First-principles data

| Crystal | Symmetry | Case | Method | Cohesion energy [eV per atom] |
|---|---|---|---|---|
| orthorhombic LaScO₃ | - | - | r²SCAN | 7.13 |
| NaBO₂ | R-3c | at the r2SCAN geometry | RPA | 5.37 |